H/Ge(001)-(2×1) (fully covered apart from the reacting sites), band of the umbrella of GeH3 bonded to Ge (one mode per cell) at the reacting site before the step GeH3* → GeH* + H2(g) (at the two atoms of one dimer (Ge-GeH3 and Ge-H)), 2.6 nm² per periodic cell by r²SCAN+rVV10 -> harmonic wavenumber 766 cm-1, harmonic wavenumber with D in place of H 550 cm-1
β-Si3N4, vacancy–C defect pair (VSi–CSi), charge -4, C1 symmetry, local vibrational mode: the 2nd highest of 2 found about its light atoms, in a phonon gap by r2SCAN meta-GGA (remark: its lab check passed, but had no case like this; the structure may be metastable in r2SCAN; further local modes may be missing; may lie within the host's longitudinal optical band) -> harmonic wavenumber 759 cm-1
hydrogen-terminated Si0.5Ge0.5(100) (2×1 reconstruction, one hydrogen atom at each end of every dimer), band of the Si-Si stretch of Si bonded to three C and Si (mixed with the motion of the slab's own bonds; one mode per cell) at the reacting site after the step Si-H* + SiMe3(NMe2) → Si-SiMe3* + HNMe2, 1.2 nm² per periodic cell by r²SCAN+rVV10 (remark: one random arrangement of the alloy; the product may have lower forms) -> harmonic wavenumber 446 cm-1, harmonic wavenumber with D in place of H 433 cm-1
α-cristobalite SiO2(101) with 4.9 single silanols per nm², band of the Si-O stretch of OH bonded to Si (mixed with the motion of the slab's own bonds; one mode per cell) at the reacting site before the step O-HfCl3* + H2O → O-HfCl2(OH)* + HCl (earlier: HfCl4 binds at O-H and loses Cl as HCl), 1.6 nm² cell by GGA-PBEsol (remark: such values missed their lab check in r2SCAN+rVV10) -> harmonic wavenumber 908 cm-1
Si(100)-(2×1):H with one H bonded to each Si of every dimer, band of the rock of CH3 bonded to O (4 modes per cell) at the reacting site after the step Si-H* + Si(nPr)(OMe)3 → Si-Si(nPr)(OMe)2* + MeOH, 1.2 nm² per periodic cell by r²SCAN+rVV10 (remark: the product may have lower forms) -> harmonic wavenumber (intensity-weighted mean) 1194 cm-1, harmonic wavenumber with D in place of H 926 cm-1
hydroxylated (001) surface of monoclinic HfO2 with 7.6 bridging OH groups per nm², band of the antisymmetric C-H stretch of CH3 bonded to Si (6 modes per cell) at the reacting site after the step O-H* + SiMe3(NMe2) → O-SiMe3* + HNMe2, 1.1 nm² per periodic cell by r²SCAN+rVV10 (remark: such values missed their lab check in r2SCAN+rVV10; the product may have lower forms) -> harmonic wavenumber (intensity-weighted mean) 3091 cm-1, anharmonic wavenumber (Morse estimate) 2963 cm-1, harmonic wavenumber with D in place of H 2286 cm-1
gaseous PH2I⁺, doublet, cation of: iodophosphine by ωB97X-D3(BJ) -> harmonic wavenumber (mode 1 of 6 in ascending order) 441 cm-1, harmonic wavenumber (mode 2 of 6 in ascending order) 582 cm-1, harmonic wavenumber (mode 3 of 6 in ascending order) 677 cm-1, harmonic wavenumber (mode 4 of 6 in ascending order) 1059 cm-1, harmonic wavenumber (mode 5 of 6 in ascending order) 2496 cm-1, harmonic wavenumber (mode 6 of 6 in ascending order) 2538 cm-1
α-Al2O3(0001) (hydroxylated, bridging OH: 15.3 nm⁻²), band of the bend of OH bonded to two Al (the 2nd highest in wavenumber of 4 such; 2 modes per cell) at the reacting site before the step O-H* + O-MoF5* → (O)2MoF4* + HF (earlier: MoF6 binds at O-H and loses F as HF), 1.4 nm² per periodic cell by r²SCAN+rVV10 (remark: such values missed their lab check in r2SCAN+rVV10) -> harmonic wavenumber (intensity-weighted mean) 867 cm-1, harmonic wavenumber with D in place of H 666 cm-1
(0001) face of 4H-SiC with each surface silicon capped by a single OH group, band of the bend of OH bonded to Si (2 modes per cell) at the reacting site after the step O-H* + SiMe3(NMe2) → O-SiMe3* + HNMe2, 1.0 nm² per periodic cell by r²SCAN+rVV10 (remark: an idealized termination; the product may have lower forms) -> harmonic wavenumber (intensity-weighted mean) 949 cm-1
Si2N2O (Cmc21), vacancy of O next to interstitial H, charge +1, Cs symmetry, local vibrational mode: the highest of 2 by r2SCAN meta-GGA (remark: the H fills the vacancy; rough, as the stretch pulls hard on its neighbours) -> harmonic wavenumber 1542 cm-1
gaseous BClI⁻, singlet, anion of: chloroiodoboron by ωB97X-D3(BJ) -> harmonic wavenumber (mode 1 of 3 in ascending order) 148 cm-1, harmonic wavenumber (mode 2 of 3 in ascending order) 336 cm-1, harmonic wavenumber (mode 3 of 3 in ascending order) 600 cm-1
NH2/H-terminated AlN(10-10) (one NH2 on each surface Al, one H on each surface N), band of the Al-N stretch of NH2 bonded to Al (mixed with the motion of the slab's own bonds; 2 modes per cell) at the reacting site before the step N-H* + HfCl4 → N-HfCl3* + HCl, 0.9 nm² per periodic cell by GGA-PBEsol -> harmonic wavenumber (intensity-weighted mean) 694 cm-1